gaseous SeOF4, name: tetrafluorooxoselenium
functional: ωB97M-V//ωB97X-D3(BJ)
F 2p share of the extra electron's orbital in the relaxed anion: 55 %
Se 4s share of the extra electron's orbital in the relaxed anion: 22 %
Se 4p share of the extra electron's orbital in the relaxed anion: 15 %
O 2p share of the extra electron's orbital in the relaxed anion: 4 %
root-mean-square radius of the extra electron's orbital in the relaxed anion: 1.7 Å

gaseous S2F10, name: disulfur decafluoride
functional: ωB97M-V//ωB97X-D3(BJ)
F 2p share of the extra electron's orbital in the relaxed anion: 48 %
S 3s share of the extra electron's orbital in the relaxed anion: 34 %
S 3p share of the extra electron's orbital in the relaxed anion: 14 %
root-mean-square radius of the extra electron's orbital in the relaxed anion: 1.9 Å